DFT results

[r²SCAN] a Si dangling bond (backed by one Ge, one O and one Si) with added F near the interface of HfO2/SiO2 on Si0.75Ge0.25(001) strained to Si, 0.6 Å into the Si0.75Ge0.25 from interface 1, the upper (001) face of Si0.75Ge0.25 against SiO2 (remark: one site in one model; the site was built around H, so may be tight; a lower structure may be missing; not checked against measurements): binding energy (positive if bound) relative to interstitial F 6.5 Å into the Si0.75Ge0.25 (Fermi level at the VBM of Si0.75Ge0.25) = 3.07 eV, binding energy (positive if bound) relative to interstitial F 6.5 Å into the Si0.75Ge0.25 (Fermi level at mid-gap of Si0.75Ge0.25) = 3.35 eV, binding energy (positive if bound) relative to interstitial F 6.5 Å into the Si0.75Ge0.25 (Fermi level at the CBM of Si0.75Ge0.25) = 3.29 eV